{"compound": "Hg₅Cd₂S₇", "space_group": "R3m, no. 160", "method": "Stillinger-Weber (force field)", "isotropic shear modulus μ (Hill approximation) [GPa]": 28.59, "E_VRH [GPa]": 74.99, "single-crystal elastic constant C11 [GPa]": 106.6, "single-crystal elastic constant C12 [GPa]": 47.98, "single-crystal elastic constant C13 [GPa]": 43.99, "single-crystal elastic constant C33 [GPa]": 112.1}
{"compound": "Cr₃WP₆Sb₂", "space_group": "Cm, no. 8", "method": "PBEsol", "V/N [A^3/atom]": 15}